First-principles data

hexagonal ReTaS<sub>4</sub> (P-6m2), on the lattice of TaReSe4; optB88-vdW; density of states N(E) averaged over approximately E<sub>F</sub> ± 0.2 eV: 0.679 states/eV per atom
monoclinic In<sub>2</sub>GeSiO<sub>7</sub> (Cm), -2% biaxial strain in the (001) plane; LDA; calculated energy band gap: 2.47 eV
rhombohedral ZnHgSeTe (R3m), +2% uniaxial strain along [11-20], other dimensions held; PBE; wavenumber of the lowest-lying optical phonon at the Brillouin zone centre (negative if imaginary): 30.01 cm-1
cubic niobium monoarsenide (Fm-3m); PBE; density of states N(E) averaged over approximately E<sub>F</sub> ± 0.2 eV: 0.912 states/eV per atom
tetragonal PbMgCa<sub>2</sub>Ge<sub>2</sub> (P-4m2), +2.4% biaxial strain in the (110) plane; revPBE; mean atomic volume: 30.9 Å^3/atom
hexagonal ruthenium monoaluminide (P-6m2), on the lattice of AgAl; PBE; density of states N(E) averaged over approximately E<sub>F</sub> ± 0.2 eV: 1.037 states/eV per atom; mean Fermi velocity ⟨v<sub>F</sub>⟩: 3.763 10⁵ m/s
rhombohedral W<sub>2</sub>CSi (R-3m), at 3 GPa; r²SCAN; unit cell dimension a: 2.889 Å; c: 20.68 Å; ρ: 13.59 g/cc; ⟨d<sub>NN</sub>⟩: 2.274 Å; smallest first-neighbour distance of silicon: 2.695 Å; maximum first-shell Si–neighbour separation r<sub>max</sub>: 2.889 Å
tetragonal Co<sub>2</sub>LaBaO<sub>6</sub> (P4/mmm), no spin; PBEsol (remark: doubtful); ΔE vs. the FM-initialized calculation: 220.0 meV per Co atom
LiScCo4Se8 (F-43m); PBEsol (remark: doubtful); reciprocal of the direction-averaged inverse hole effective mass: 1.716 m_e
monoclinic W<sub>4</sub>SeTe<sub>7</sub> (Pm); optB88-vdW (remark: doubtful: it includes the strain energy of another functional's geometry); heat of formation: -0.09 eV per atom
tetragonal AlVLa<sub>2</sub>O<sub>6</sub> (P4/mmm); MACE-MPA-0 (machine-learned potential); mean atomic volume: 11.7 Å^3/atom
gallium(III) antimonide-I; LDA; mean atomic volume: 27.7 Å^3/atom
monoclinic TiZrSiGe (Pm), at 4 GPa; PET-OMAD-S (machine-learned potential); mean atomic volume: 15.9 Å^3/atom
orthorhombic AlSc<sub>2</sub>N<sub>3</sub> (Immm), +3% biaxial strain in the (001) plane; LDA (remark: doubtful); conduction-band effective mass: 0.30 m_e
monoclinic CuKH<sub>2</sub>O<sub>2</sub> (C2); PW91; calculated energy band gap: 2.23 eV
tetragonal sodium lanthanum titanate (P4/mmm), +2% biaxial strain in the (110) plane; PBE; mean atomic volume: 12.3 Å^3/atom
monoclinic Ni<sub>4</sub>CdMg<sub>3</sub>O<sub>8</sub> (Pm), on the lattice of Mg3CdZn4O8; r²SCAN; largest single-site spin moment (m<sub>max</sub>): 1.627 μ_B
orthorhombic SnTiPb<sub>2</sub>O<sub>6</sub> (Pmm2); PBEsol; mean atomic volume: 13.2 Å^3/atom
NiAs-type chromium monoantimonide; PBEsol; density of states N(E) averaged over approximately E<sub>F</sub> ± 0.2 eV: 0.585 states/eV per atom; mean Fermi velocity ⟨v<sub>F</sub>⟩: 4.540 10⁵ m/s; DOS spin polarization near E<sub>F</sub>: 22.23 %; largest single-site spin moment (m<sub>max</sub>): 2.631 μ_B; vs observed: ordered moment = 2.7 μB (hexagonal, for Cr, neutron diffraction)
trigonal InAl<sub>5</sub>Sb<sub>6</sub> (P31m), -1% biaxial strain in the (0001) plane; PBE; strain energy E<sub>s</sub>: 2.139 meV atom⁻¹; avg. in-plane stress (+ = tension): -1.113 GPa
tetragonal hafnium zirconate (P-4m2); GW (G0W0 from PBE); calculated smallest valence-to-conduction band gap at the same k-point: 6.017 eV
trigonal ZnCd<sub>2</sub>Cl<sub>6</sub> (P-3m1), +3% uniaxial strain along [11-20]; r2SCAN+D3(BJ); mean atomic volume: 23.6 Å^3/atom
hexagonal GaInBi<sub>2</sub>O<sub>6</sub> (P-6m2), at 3 GPa; PBE; reciprocal of the direction-averaged inverse hole effective mass: 1.333 m_e
hexagonal InAu<sub>2</sub> (P6<sub>3</sub>/mmc); PBE; density of states N(E) averaged over approximately E<sub>F</sub> ± 0.2 eV: 0.281 states/eV per atom
trigonal InBNP (P3m1); PBE+D3(BJ); wavenumber of the lowest-lying optical phonon at the Brillouin zone centre (negative if imaginary): 33.75 cm-1
hcp Cu (P63/mmc), +2.4% biaxial strain in the (11-20) plane; GFN1-xTB (tight binding); strain energy E<sub>s</sub>: 4.251 meV atom⁻¹; avg. in-plane stress (+ = tension): 2.005 GPa
cubic YAgCs<sub>2</sub>Cl<sub>6</sub> (Fm-3m), +3% uniaxial strain along [001]; PBEsol; conduction-band effective mass: 0.37 m_e
SnGe3Te4 (Pm); PBE (remark: doubtful: it includes the strain energy of another functional's geometry); heat of formation: -0.10 eV per atom
PdNiGe2 (Pmn21), +1% uniaxial strain along [100]; PBEsol; mean atomic volume: 14.6 Å^3/atom
Ti3NbO8 (P2/m), +1.5% biaxial strain in the (100) plane; SevenNet-l3i5 (machine-learned potential); mean atomic volume: 11.2 Å^3/atom
rhombohedral TiPS<sub>3</sub> (R-3); PBE+D3(BJ); heat of formation: -0.82 eV per atom
cubic MoHfSi (F-43m), on the lattice of HfCoSi; r2SCAN+rVV10 (remark: doubtful); density of states N(E) averaged over approximately E<sub>F</sub> ± 0.2 eV: 0.394 states/eV per atom